Simulation summary

formula  space group  system  experiment  theory  remark  result
VWTa2S8  No. 25  Cl-for-S substitution (next to 1 Ta and 2 V), 1 in 16  -  r²SCAN+D3(BJ)  -  electronic DOS in a window of about ±0.4 eV centered on the Fermi energy 0.348 states/eV per atom; DOS spin polarization near EF -29.92 %; total spin magnetic moment of the cell 3.07 Bohr magnetons; maximum spin magnetic moment on a single atom 1.153 Bohr magnetons
Al2CuNiPt2Ti2  No. 115  -  -  r²SCAN+rVV10  -  electronic DOS in a window of about ±0.4 eV centered on the Fermi energy 0.572 states/eV per atom
Al3ZnNb2  No. 194  Ni-for-Zn substitution, 1 in 6  -  MS1  -  electronic DOS in a window of about ±0.4 eV centered on the Fermi energy 0.328 states/eV per atom
CrV3Se8  No. 166  S-for-Se substitution (next to 1 Cr and 2 V), 1 in 16  -  rVV10  -  electronic DOS in a window of about ±0.4 eV centered on the Fermi energy 0.634 states/eV per atom; DOS spin polarization near EF -13.32 %; total spin magnetic moment of the cell 4.6 Bohr magnetons; maximum spin magnetic moment on a single atom 2.262 Bohr magnetons
Y5Si3  P63/mcm  Ga substituting for Si, 1 in 12  -  v2-sregTM  -  electronic DOS in a window of about ±0.4 eV centered on the Fermi energy 0.633 states/eV per atom
CaMo2O4  Cmcm  neutral O interstitial, 42-atom cell  -  r²SCAN  -  electronic DOS in a window of about ±0.4 eV centered on the Fermi energy 0.270 states/eV per atom
Sc4Al2As5Se  P1  -  -  HISS  -  electronic DOS in a window of about ±0.4 eV centered on the Fermi energy 0.265 states/eV per atom; E_mix (ref. Sc6As5Se and Al6As5Se, both C2/m) 88.74 meV/atom
Heusler GaMnCo2  -  Si-for-Ga substitution, 1 in 8  -  r²SCAN  -  electronic DOS in a window of about ±0.4 eV centered on the Fermi energy 0.688 states/eV per atom; DOS spin polarization near EF 17.60 %; total spin magnetic moment of the cell 35.24 Bohr magnetons; maximum spin magnetic moment on a single atom 3.162 Bohr magnetons
SnIrZr  No. 62  -  -  SCAN  -  electronic DOS in a window of about ±0.4 eV centered on the Fermi energy 0.471 states/eV per atom
alpha-Ti3C2Si  -  Mg-for-Si substitution, 1 in 8  -  r²SCAN  -  electronic DOS in a window of about ±0.4 eV centered on the Fermi energy 0.311 states/eV per atom
Mg14CuAl  P-6m2  neutral Al-on-Mg antisite (next to 1 Al, 1 Cu and 10 Mg), 48-atom cell  -  GGA-PBEsol  -  electronic DOS in a window of about ±0.4 eV centered on the Fermi energy 0.363 states/eV per atom
Ru2VSi  No. 123  Mo-for-vanadium substitution, 1 in 8  -  optB88-vdW  doubtful  electronic DOS in a window of about ±0.4 eV centered on the Fermi energy 1.040 states/eV per atom; DOS spin polarization near EF 36.94 %
SnGe4  No. 88  -  -  r²SCAN  -  electronic DOS in a window of about ±0.4 eV centered on the Fermi energy 0.028 states/eV per atom
Cu7Ni5  No. 25  -  -  GGA-PBEsol  -  electronic DOS in a window of about ±0.4 eV centered on the Fermi energy 1.025 states/eV per atom; DOS spin polarization near EF -17.74 %; maximum spin magnetic moment on a single atom 0.379 Bohr magnetons
In3N2P  No. 156  Si-for-In substitution (site 3 of 6), 1 in 18  -  r²SCAN  -  electronic DOS in a window of about ±0.4 eV centered on the Fermi energy 0.060 states/eV per atom
MoTi3Si4  No. 36  -  -  WC  -  electronic DOS in a window of about ±0.4 eV centered on the Fermi energy 0.596 states/eV per atom
VPd9Zn2  P4/mmm  neutral V-on-Zn antisite, 48-atom cell  -  LDA  -  electronic DOS in a window of about ±0.4 eV centered on the Fermi energy 0.852 states/eV per atom
Ga2Y2Mg  No. 127  neutral Mg vacancy defect, 30-atom cell  -  SG4  -  electronic DOS in a window of about ±0.4 eV centered on the Fermi energy 0.769 states/eV per atom
rock-salt TiN  Fm-3m  -  shear modulus 176.2 GPa, Young's modulus 343 GPa, C11 625 GPa (cubic), C12 165 GPa (cubic), C44 163 GPa (cubic)  r²SCAN  -  electronic DOS in a window of about ±0.4 eV centered on the Fermi energy 0.408 states/eV per atom; G_VRH 198.6 GPa; VRH-averaged elastic modulus E 486.7 GPa; elastic stiffness constant C11 611.0 GPa; elastic stiffness constant C12 138.0 GPa; elastic stiffness constant C44 176.7 GPa
Al4CoSc2Ge2  No. 139  Si-for-Ge substitution, 1 in 8  -  r²SCAN+rVV10  -  electronic DOS in a window of about ±0.4 eV centered on the Fermi energy 0.281 states/eV per atom
Pt2WTiSi4  No. 123  -  -  GGA-PBEsol  -  electronic DOS in a window of about ±0.4 eV centered on the Fermi energy 0.492 states/eV per atom
ZrScS  No. 129  neutral Sc on the Zr site, 24-atom cell  -  HSE  -  electronic DOS in a window of about ±0.4 eV centered on the Fermi energy 0.491 states/eV per atom
GaPt6Mg  No. 123  Cu-for-Pt substitution (next to 4 Mg and 8 Pt), 1 in 24  -  vdW-DF3-opt1  -  electronic DOS in a window of about ±0.4 eV centered on the Fermi energy 0.662 states/eV per atom
BaSr3Pd  Pm-3m  -  -  r²SCAN  -  electronic DOS in a window of about ±0.4 eV centered on the Fermi energy 0.816 states/eV per atom
Hf3SiC  No. 63  -  -  r²SCAN  -  electronic DOS in a window of about ±0.4 eV centered on the Fermi energy 0.479 states/eV per atom
Hf3FePt12  P4/mmm  neutral Fe-on-Hf antisite (site 1 of 2), 32-atom cell  -  r²SCAN  -  electronic DOS in a window of about ±0.4 eV centered on the Fermi energy 0.514 states/eV per atom; DOS spin polarization near EF -27.90 %; total spin magnetic moment of the cell 15.04 Bohr magnetons; maximum spin magnetic moment on a single atom 3.705 Bohr magnetons
Ti2WIn  P4/mmm  neutral In vacancy, 32-atom cell  -  HSE  -  electronic DOS in a window of about ±0.4 eV centered on the Fermi energy 0.494 states/eV per atom
Pd2Ti3Hf  No. 99  -  -  r²SCAN+rVV10  -  electronic DOS in a window of about ±0.4 eV centered on the Fermi energy 0.681 states/eV per atom
AuAgZr4Hf2  No. 123  -  -  GGA-PBEsol  -  electronic DOS in a window of about ±0.4 eV centered on the Fermi energy 0.833 states/eV per atom; E_mix (ref. HfZr2Ag and HfZr2Au, both P4/mmm) -2.743 meV/atom
W3NbSe6Te2  No. 6  Ta-for-W substitution (site 1 of 3), 1 in 6  -  r²SCAN+rVV10  -  electronic DOS in a window of about ±0.4 eV centered on the Fermi energy 0.407 states/eV per atom
Fe4LaSr3O12  No. 229  neutral O vacancy defect, 40-atom cell  -  BEEF-vdW  -  electronic DOS in a window of about ±0.4 eV centered on the Fermi energy 0.366 states/eV per atom; DOS spin polarization near EF -45.08 %; maximum spin magnetic moment on a single atom 3.003 Bohr magnetons
Pt2TaHfSi2  No. 31  -  -  r²SCAN  -  electronic DOS in a window of about ±0.4 eV centered on the Fermi energy 0.430 states/eV per atom; E_mix (ref. HfPtSi and TaPtSi, both Pnma) 9.721 meV/atom